{"formula": "hydroxyl-covered monoclinic ZrO2(-111) with a bridging OH density of 4.5 × 10¹⁴ cm⁻²", "case": "surface Zr atom (bonded to 6 O, and to Cl of the adsorbate; 1.5 Å below the adsorbate-free surface's top heavy atom; one of 2 alike) beside intact adsorbed SiHCl3, surface coverage 0.75 nm⁻²", "xc": "r2SCAN+rVV10", "remark": "at best metastable, as a reacted form is lower; a bond of the surface opens", "shortest bond length Zr-O [Å]": 2.05, "longest bond length Zr-O [Å]": 2.31, "bond length Zr-Cl (to the adsorbate) [Å]": 2.81}